Calculated properties

Within r2SCAN+rVV10, the (100) surface of Ba4WN4Cl2 (P21/m) (ending in Ba over N) is found to have a surface energy of 0.56 J/m2. Within r2SCAN+U, the (010) face of Sr<sub>2</sub>FeUO<sub>6</sub> (No. 14) (O-terminated, with O beneath) is found to have a surface energy of 0.90 J/m2. The (20-1) face of MoMn<sub>2</sub>P<sub>12</sub> (No. 15) (P-terminated, with P, P and P beneath) was studied in DFT (r2SCAN), where its surface energy equals 1.62 J/m2. The (0001) face of Mg<sub>3</sub>Au (No. 165) (terminated by 3 Mg, with Mg beneath) was studied in DFT (r2SCAN), where its surface energy equals 0.88 J/m2. Within DFT (r2SCAN), the (100) surface of Sr3Pt4Si2 (C2/m) (ending in half a plane of Sr over Sr and PtSi) is found to have a surface energy of 0.77 J/m2. The (100) face of Ba<sub>6</sub>IrO<sub>2</sub> (No. 15) (terminated by 2 Ba, with Ba beneath) was studied in r2SCAN+rVV10, where its surface energy equals 0.23 J/m2. Within DFT (r2SCAN), the (10-10) face of alpha-elemental gadolinium (Gd-terminated, with Gd beneath) is found to have a surface energy of 1.01 J/m2. Within r2SCAN+rVV10, the (10-13) face of La<sub>2</sub>Fe<sub>2</sub>I (No. 194) (I-terminated, with LaFe beneath) is found to have a surface energy of 1.05 J/m2. The (01-11) surface of Co2Ga3 (P-3m1) (ending in Ga over Co) was studied in DFT (r2SCAN), where its surface energy equals 1.41 J/m2. Within DFT (r2SCAN), the (10-10) face of Fe<sub>6</sub>Ga<sub>2</sub>B (No. 189) (Fe-terminated, with Ga beneath) is found to have a surface energy of 1.82 J/m2. Within DFT (r2SCAN), the (10-10) face of TiP-type hafnium monophosphide (No. 194) (terminated by P (out of Hf<sub>2</sub>P), with 2 Hf (out of Hf<sub>2</sub>P) and 2 P beneath) is found to have a surface energy of 1.45 J/m2. The (001) surface of HgSnS (P21/m) (ending in Hg over S) was studied in r2SCAN+rVV10, where its surface energy equals 0.27 J/m2. The (001) face of TiNb<sub>5</sub>Ir<sub>2</sub> (No. 115) (terminated by half a layer of Ti, with Nb<sub>2</sub>Ir beneath) was studied in DFT (r2SCAN), where its surface energy equals 2.71 J/m2. The (100) face of La<sub>3</sub>Se<sub>4</sub> (No. 220) (terminated by half a layer of La, with 2 Se beneath) was studied in r2SCAN+rVV10, where its surface energy equals 0.91 J/m2. Within DFT (r2SCAN), the (201) face of Ba<sub>3</sub>SrO<sub>4</sub> (No. 65) (Ba<sub>3</sub>SrO<sub>4</sub>-terminated, with Ba<sub>3</sub>SrO<sub>4</sub> beneath) is found to have a surface energy of 0.42 J/m2. Within r2SCAN+rVV10, the (0001) face of Y<sub>8</sub>C<sub>3</sub>O (No. 166) (terminated by 4 Y, with C<sub>3</sub>O beneath) is found to have a surface energy of 1.13 J/m2. Within DFT (r2SCAN), the (011) face of CaMg<sub>2</sub>Rh (No. 62) (CaMg-terminated, with Rh beneath) is found to have a surface energy of 0.81 J/m2. Within r2SCAN+rVV10, the (100) face of Ba<sub>2</sub>BiAlS<sub>5</sub> (No. 62) (S-terminated, with Bi beneath) is found to have a surface energy of 0.54 J/m2. The (010) face of BaSr(O<sub>2</sub>)<sub>2</sub> (No. 12) (BaSr(O2)2-terminated, with BaSr(O2)2 beneath) was studied in DFT (r2SCAN), where its surface energy equals 0.51 J/m2. Within r2SCAN+U+rVV10, the (01-1) surface of NaMo6Cl13 (P-1) (ending in Na (out of NaCl) over Cl (out of NaCl) and Cl) is found to have a surface energy of 0.15 J/m2. Within DFT (r2SCAN), the (101) surface of NaHoGeO4 (Pnma) (ending in half a plane of Na over 3 O) is found to have a surface energy of 1.08 J/m2. Within DFT (r2SCAN), the (110) face of cadmium germanium nitride (CdGeN<sub>2</sub>) (No. 122) (N-terminated, with CdGe beneath) is found to have a surface energy of 1.66 J/m2. The (010) face of Sc<sub>7</sub>Te (No. 63) (terminated by 2 Sc, with Sc<sub>2</sub>Te beneath) was studied in DFT (r2SCAN), where its surface energy equals 1.23 J/m2. The (101) face of Ca<sub>2</sub>Sb (No. 139) (terminated by half a layer of Ca, with Ca and Sb beneath) was studied in r2SCAN+rVV10, where its surface energy equals 0.76 J/m2.